Calculated properties

DFT (PBEsol) run on K2SnGeBr6 [R3] finished: formation energy = -1.24 eV per atom
DFT (LDA) run on Zn2LaAs2 [#164] finished: volume = 20.8 Å³ per atom
HSE12s run on Y3PdHg2 [P-3m1] finished: volume = 24.3 Å³ per atom
DFT (PBEsol) run on La3EuPo4 [#221] (remark: doubtful) finished: energy of mixing from EuPo and LaPo in the Fm-3m structure = 10.44 meV/atom
DFT (r2SCAN) run on NdTeSe2O [P4/nmm] finished: volume = 23.4 Å³ per atom
DFT (r2SCAN) run on Ba2ScAsO6 [#225] finished: formation energy = -2.87 eV per atom
AM05 run on Ag2TeF6 [#162] finished: calculated band gap = 1.60 eV
vdW-DF-cx run on Li2MgCd [#225] finished: volume = 18.2 Å³ per atom
hybrid DFT (HSE06) run on NaGaAs [#12], -3% biaxial strain in the (001) plane (remark: without LO-TO splitting) finished: highest zone-center phonon frequency = 282 cm⁻¹
rVV10 run on Zn3CdAt8 [#164] finished: hole mass (harmonic mean over directions) = 0.493 m_e, shear modulus (Hill average) = 6.79 GPa, Young's modulus (Hill average) = 18.45 GPa, elastic constant C11 = 42.64 GPa, elastic constant C12 = 22.03 GPa, elastic constant C13 = 11.64 GPa
hybrid DFT (HSE06) run on CdHgS2 [#160], at 1.5 GPa finished: calculated band gap = 1.06 eV
DFT (r2SCAN) run on Ti2Rh [#139], +1% biaxial strain in the (100) plane, other dimensions held finished: lowest optical phonon at the zone centre (negative if imaginary) = 166.1 cm⁻¹
DFT (r2SCAN) run on TaNbW10 [#2] finished: formation energy = -0.06 eV per atom
hybrid DFT (HSE06) run on WTaSi2C4 [#156] finished: formation energy = 0.13 eV per atom
rev-vdW-DF2 run on Y4GaPS2 [#10] finished: density of states within about 0.2 eV of the Fermi level = 0.277 states/eV per atom
DFT (PBEsol) run on LaGaTe2 [Pmc21] finished: formation energy = -1.12 eV per atom